Q: What does RPBE//rev-vdW-DF2 give for Ni(iPr-amd)2 adsorbed on Al/Ni-terminated NiAl(110) precovered with 12.2 Al per nm² (1.64 nm² cell, iPr-amd: N,N'-diisopropylacetamidinate) (remark: the same calculation in rev-vdW-DF2 missed its lab check on clean surfaces)?
A: The adsorption energy, with more negative values meaning stronger binding is 0.53 eV.

Q: What does r²SCAN+rVV10 give for rock salt-type Al0.75Sc0.25N:Ga (8.33% of cations) (stress-free, one quasi-random Al32Sc12Ga4N48 cell)?
A: The lattice parameter a is 4.184 Å.

Task: estimate the DFT (LDA) result for wurtzite GaN doped with 8.33% Y on the cation sites (stress-free, one quasi-random Ga44Y4N48 cell) (remark: not checked against measurements).
Answer: kt² 3.8 %

Q: What does scalar-relativistic Hartree-Fock give for a pair of neutral Ga and Ru atoms in vacuum (lowest electronic state found, classical scattering by the repulsive part of the potential, by centre-of-mass energy) (remark: not checked against measurements)?
A: The MTCS at 100 eV is 4.32 Å², the MTCS at 300 eV is 2.68 Å², the MTCS at 1000 eV is 1.45 Å² and the MTCS at 3000 eV is 0.791 Å².

Q: What does r²SCAN+rVV10//PBE0-D3(BJ) give for the gas-phase reaction CH3C(CH2)CCH → CH2CCCH + CH3?
A: The ΔrH(298 K) is 331.8 kJ/mol.

Q: What does harmonic transition-state theory on r²SCAN+rVV10//rev-vdW-DF2 give for the reaction Al(Cp)* → Al* + (Cp)* on Al/Ir-terminated IrAl(110) (remark: the same calculation in rev-vdW-DF2 missed its lab check on barriers)?
A: The log10(k1/s⁻¹), forward step, T = 200 °C is -1.6, the log10(k1/s⁻¹), forward step, T = 300 °C is 0.7, the log10(k1/s⁻¹), forward step, T = 400 °C is 2.4, the log10 of the reverse reaction rate per site in s⁻¹ at unit coverages and 300 °C is 6.5 and the log10 of the reactive uptake coefficient per gas-surface collision at T = 300 °C is 0.0.

Q: What does HSE06 (partly with r²SCAN force constants) + T-matrix and Boltzmann transport give for Mn on C's site in cubic diamond (C) (charge +1, 2 unpaired electrons, no free-carrier scattering, 1e20 defects/cm³, 300 K, relaxation-time approximation) (remark: the same calculation in r2SCAN missed its lab check on dopants that give free carriers; leaves out scattering by the defect's spin or reorientation; from a small supercell, whose images affect the defect strongly)?
A: The frequency below which phonons carry 50% of the heat is 8.5 THz and the MFP at the 50% point of the phonon thermal conductivity accumulation function is 330 nm.

Task: estimate the r²SCAN on r²SCAN+rVV10 geometries result for an F atom (bonded to Si of the surface) of reacted SiMe3F (split into C3H9Si (on Si) and F (on Si)) on adsorbate-free Si(100) with buckled Si-Si dimers in a p(2×2) arrangement (coverage 0.85 per nm²) (remark: other products may be lower).
Answer: initial-state Bader charge of F (no core hole) -0.86 e, Bader charge on F in the core-hole state, including the charge of the hole -0.06 e and gain in QTAIM electron population of the adsorbate due to the core hole (exaggerates the charge transfer) 0.09

Task: estimate the DFT-r2SCAN result for oxygen vacancy (V_O) close to the interface between amorphous Al2O3 and amorphous InGaZnO4 (1.5 Å into the amorphous InGaZnO4 from interface 1) (remark: one site in one model; one charge is only metastable; the glass itself may hold the carrier; a nearby site is lower; a lower state of another sort isn't counted; the carrier is trapped on other atoms nearby; a lower structure may be missing; the same calculation in HSE06 missed its lab check).
Answer: ε(+2/+1) − E_VBM, a-InGaZnO4 1.81 eV and ε(+2/0) − E_VBM, a-InGaZnO4 1.73 eV

Task: estimate the rev-vdW-DF2 result for the reaction Ti(CH3CH(CH3)OH)(CH3CH(CH3)O)2(NH)* → Ti(CH3CH(CH3)O)2(NH)* + CH3CH(CH3)OH* on N/Ti-terminated TiN(100) (remark: this method missed its lab check).
Answer: energy barrier for the surface reaction from the adsorbed initial state 0.52 eV

Q: What does harmonic transition-state theory on r²SCAN+rVV10//rev-vdW-DF2 give for the reaction Zn(C2H5)2* → Zn(C2H5)* + C2H5* on Ir(111) precovered with 15.5 Zn per nm² (1.03 nm² cell) (remark: the same calculation in rev-vdW-DF2 missed its lab check on clean surfaces' barriers; may be too fast, as any rise to the separated fragments isn't counted)?
A: The log10(k1/s⁻¹), forward step, T = 200 °C is 11.4, the log10(k1/s⁻¹), forward step, T = 300 °C is 11.5, the log10(k1/s⁻¹), forward step, T = 400 °C is 11.6 and the log10 of the reactive uptake coefficient per gas-surface collision at T = 300 °C is 0.0.

Task: estimate the DFT-HSE06 result for the point defect Ti_{i} in o-HfO2 (Pca2_1) (in the lowest form on its migration path) (remark: not checked against measurements).
Answer: relaxation volume ΔV_rel of the +4 charge state, Fermi energy at the valence band edge 25.1 Å^3 and relaxation volume in charge state +4 with the Fermi level at the conduction band minimum 30.7 Å^3

Task: estimate the HISS result for H interstitial in amorphous In-Ga-Zn-O (In:Ga:Zn = 2:1:2) (161-atom sample no. 2, Fermi level at the conduction band minimum, against ½H2) (remark: a learned potential made the glass; the activation energy is too high, to judge by measurements; the highest saddle's energy is only estimated).
Answer: formation plus migration energy for long-range diffusion, from the lowest-energy site, charge state +1 0.52 eV

Q: What does r²SCAN-D4//PBE0-D3(BJ) give for the gas-phase reaction SiH3Br → SiHBr + H2 (remark: the same calculation in ωB97M-V missed its lab check on main-group barriers)?
A: The activation enthalpy at 298 K (one step) is 239.1 kJ/mol.

Task: estimate the rev-vdW-DF2 result for Bi on Se's site in free-standing monolayer 2H-WSe2 (remark: such values missed their lab check).
Answer: (+1/0) defect level above the top of the valence band -0.22 eV, (+1/0) defect level below the bottom of the conduction band 1.82 eV, absolute (+1/0) transition level (vacuum level = 0) -5.54 eV, (0/-1) defect level above the top of the valence band 0.62 eV, (0/-1) defect level below the bottom of the conduction band 0.98 eV and absolute (0/-1) transition level (vacuum level = 0) -4.70 eV

Task: estimate the spin-polarized r²SCAN+rVV10 on geometries relaxed without spin result for a shorted capacitor of polar (Pca21) ZrO2 (001) between Ti(0001) electrodes (8 cation planes thick, hcp Ti strained to fit the film, abrupt single-domain model, polarization counted from cubic fluorite) (remark: the same calculation in HSE06 missed its lab check; the film became distorted at an interface).
Answer: electron barrier Φe at the interface with negative bound polarization charge 0.66 eV, EC − EF at the interface that the polarisation points towards 0.59 eV, hole Schottky barrier height with polarization pointing away from the interface 3.73 eV and Φp (P pointing toward the interface) 3.80 eV